Simulation summary

LuAlTa₂N₄O₂ in Fmm2, no. 42 | mBEEF | median energy of the optical transitions 4.932 eV
strontium tungsten sulfide (SrW₂S₆) in C2/m, no. 12 | r2SCAN | median energy of the optical transitions 3.200 eV
CsSbN₂ in Fd3̄m, no. 227 | TASK | median energy of the optical transitions 7.795 eV
K₆OSe₂ in P3̄m1, no. 164 | PBEsol | median energy of the optical transitions 5.377 eV | hole mass (harmonic mean over directions) 1.221 m_e
strontium chromium tantalum oxide (Sr₂CrTaO₆) in P4/mcc, no. 124 | GW (G0W0@r2SCAN) (remark: not the ground state) | median energy of the optical transitions 8.899 eV
InGa₃PSb₃ in Amm2, no. 38 | r2SCAN | median energy of the optical transitions 3.434 eV
calcium tin selenide (Ca₂SnSe₄) in Cmmm, no. 65 | LDA | median energy of the optical transitions 4.521 eV
HfZrMo4O16 in C2 | SCAN | median energy of the optical transitions 6.927 eV
calcium tin telluride (CaSn₂Te₃) in P3̄m1, no. 164 | r2SCAN | median energy of the optical transitions 2.720 eV
sodium hydroselenide in P4mm, no. 99 | HSE06+BSE | median energy of the optical transitions 5.507 eV
cadmium beryllium titanium selenide (CdBeTiSe₄) in I4̄, no. 82 | PBEsol | median energy of the optical transitions 3.535 eV
Sr2SnO4 in P42/ncm, +1% uniaxial strain along [001], other dimensions held | PBEsol | median energy of the optical transitions 8.314 eV | energy relative to the unstrained cell 0.796 meV/atom | uniaxial stress, positive in tension 2.043 GPa
magnesium niobium oxide (Mg₃Nb₂O₈) in C2/m, no. 12, uniaxial ε_[100] = -3%, ε_⊥ = 0 | PBEsol | median energy of the optical transitions 8.172 eV | energy relative to the unstrained cell 7.922 meV/atom | uniaxial stress, positive in tension -6.822 GPa
aluminum bismuth oxide (AlBiO₃) in C2/m, no. 12, biaxial ε_∥ = +2%, (001) plane | r2SCAN | median energy of the optical transitions 6.955 eV | energy relative to the unstrained cell 4.781 meV/atom | mean in-plane stress, positive in tension 3.451 GPa
IrBO₃ in R3̄c, no. 167 | MGGAC | median energy of the optical transitions 8.501 eV
strontium titanium oxide in Imma, no. 74 | r2SCAN (remark: doubtful: two programs disagree under PBEsol) | median energy of the optical transitions 6.184 eV